Computed values

Formula, Symmetry, System, Functional, Remark, Result
gas-phase ligand exchange between Rh(C₂H₅)₂Cl and Zn(C₂H₅)₂ to form Rh(C₂H₅)₃ and Zn(C₂H₅)Cl, -, -, transition-state theory with Eckart tunneling on ωB97M-V//ωB97X-D3(BJ), "not checked against measurements; overstated, as the saddle lies below the reactants", log₁₀[k_∞(100 °C)/(cm³ molec⁻¹ s⁻¹)] -9.7; log₁₀[k_∞(200 °C)/(cm³ molec⁻¹ s⁻¹)] -10.7; log₁₀[k_∞(300 °C)/(cm³ molec⁻¹ s⁻¹)] -11.7; log₁₀[k_∞(400 °C)/(cm³ molec⁻¹ s⁻¹)] -12.5
Ru, P6₃/mmc, "free-standing (112̄0) slab, 0.68 nm thick,, 5-atomic-layer slab, ordered H adsorption on the top side at a coverage of 5 × 10¹⁴ atoms/cm²", PBEsol on rescaled r2SCAN geometries, this method missed its lab check on elements' work functions, mean work function φ (upper and lower surfaces) 4.76 eV
"As dangling bond backed by one each of As, Ga and In, with a SH group added, near the interface of Al₂O₃ on As-terminated In₀.₅Ga₀.₅As(001)", -, "In₀.₅Ga₀.₅As side of interface 2 with Al₂O₃ (lower In₀.₅Ga₀.₅As(001) face, As-terminated), distance 1.3 Å", DFT-HSE06, "one site in one model; the site was built around H, so may be tight; a lower structure may be missing; the passivant also bonds to other atoms; a nearby site is lower; a lower state of another sort isn't counted; not checked against measurements", "dissociation energy into the defect plus a free SH radical (positive if bound), charge 0 conserved 2.08 eV; SH removal energy to a free SH radical with E_F at the In₀.₅Ga₀.₅As valence-band maximum 1.91 eV; SH-radical binding energy, positive if bound, Fermi level at the gap center of In₀.₅Ga₀.₅As 1.65 eV; binding energy (positive if bound) relative to a free SH radical, Fermi level at the CBM of In₀.₅Ga₀.₅As 1.39 eV"
single Pb atom on free-standing monolayer 1H-MoS₂ with one S of the top layer substituted by O, -, -, rev-vdW-DF2 on r2SCAN+rVV10 geometries, the same calculation in r2SCAN+rVV10 missed its lab check, "E_b at the lowest-energy site, relative to the free atom (positive = bound) 1.37 eV; E_TS (through-sheet penetration, free atom = 0) 5.64 eV; energy of the most strongly bound site measured from the adatom state on the pristine sheet -0.20 eV; energy of the penetration transition state referenced to the adatom on the pristine sheet 6.81 eV"
3C-SiC, F4̄3m, "In-on-C substitution (In_C), +1 charge state with 2 unpaired e⁻", DFT-r2SCAN, "rough, as its electronic state depends on the k-points", d(In–Si) to the closest Si atom 2.27 Å; bond-stretching force constant k between In and its nearest Si neighbor 16.9 eV/Å²; interatomic distance r between In and its 2nd–4th closest Si atoms 2.33 Å; In–Si stretching force constant for the 2nd to 4th nearest Si atoms 11.4 eV/Å²
the gas-phase ligand exchange Rh(acac)(cod) + BCl3 → Rh(cod)Cl + BCl2OC(CH3)(CHC(CH3)(O)), -, "acac: acetylacetonate, cod: 1,5-cyclooctadiene", ωB97M-V//ωB97X-D3(BJ), not checked against measurements, 298 K enthalpy of the transition structure for elementary step 1 of 2 on the singlet PES relative to infinitely separated reactants -15.5 kJ/mol
alpha-quartz SiO2, P3221, "C on Si's site next to interstitial Na, charge 0, spin 1/2, about C1 symmetry, nucleus: Si with 4 O at 1.60 to 1.65 Å, 2.69 Å from the atom with the most spin", DD-PBE0 on HSE06 geometries, the isotropic part lacks core polarization, isotropic hyperfine constant a(²⁹Si) -15.1 MHz; ²⁹Si anisotropic hyperfine parameter b (with A∥ = a + 2b) -1.79 MHz
monoclinic HfO₂, P2₁/c, "Sr-on-Hf substitution paired with a W-on-Hf substitution (Sr_Hf–W_Hf), charge -2, spin 1, about C1 symmetry, nucleus: Hf with 7 O at 2.04 to 2.24 Å, 3.53 Å from the atom with the most spin", DFT-HSE06, hardly checked against measurements for such a metal; the isotropic part lacks core polarization, Hf-177 isotropic HFCC 4.36 MHz; dipolar ¹⁷⁷Hf hyperfine coupling constant T (A∥ = a_iso + 2T) 0.21 MHz